At the r2SCAN level, Lomer edge dislocation with an C interstitial in Si in Fd3̄m (Burgers vector 1/2⟨110⟩, line along ⟨110⟩, glide plane (001), core structure: 5/7 ring, one defect per 15.4 Å of line) (remark: this method missed its lab check; the crystal between the cell's cores is strongly sheared) shows an E_b to the dislocation (q = 0, E_b > 0 attractive) of 1.81 eV.